Computed values

At the r2SCAN meta-GGA level, Mo$_{\mathrm{Sn}}$ in cubic Ti$_{3}$Sn (#221) (1 in 8) shows a density of states within about 0.4 eV of the Fermi level of 1.231 states/eV per atom.
According to OFR2, Cu$_{\mathrm{Pd}}$ in tetragonal LaPdGa$_{2}$Al$_{4}$ (#123) (1 in 4) has a density of states within about 0.4 eV of the Fermi level of 0.232 states/eV per atom.
At the EV93 level, V$_{\mathrm{Rh}}^{0}$ in tetragonal MgRh$_{4}$In$_{3}$ (#139) (32-atom cell) shows a density of states within about 0.4 eV of the Fermi level of 0.310 states/eV per atom.
According to optPBE-vdW, V$_{\mathrm{Au}}^{0}$ (site 1 of 3) in tetragonal Sr$_{2}$Au$_{4}$InSi$_{3}$ (#115) (30-atom cell) has a density of states within about 0.4 eV of the Fermi level of 0.416 states/eV per atom.